First-principles data

orthorhombic Al3NbRu4 (space group Cmmm, orthorhombic) by HISS => near-Fermi-level density of states (DOS, window half-width ≈ 0.2 eV) 0.210 states/eV per atom
cubic PdPtRu6 (space group Fm-3m, cubic), on the lattice of Fe6PtPd by v2-sregTM => near-Fermi-level density of states (DOS, window half-width ≈ 0.2 eV) 0.907 states/eV per atom
rhombohedral Fe2Mn2Ni3 (space group R3m, rhombohedral), at 15 GPa by PBEsol => near-Fermi-level density of states (DOS, window half-width ≈ 0.2 eV) 1.491 states/eV per atom, spin polarization ratio near the Fermi energy -9.01 %, largest on-site spin moment 1.423 μB
CrRhPd6 (space group P4/mmm) by MS-B86bl (remark: not the ground state; doubtful) => near-Fermi-level density of states (DOS, window half-width ≈ 0.2 eV) 1.248 states/eV per atom, spin polarization ratio near the Fermi energy 36.22 %, largest on-site spin moment 3.227 μB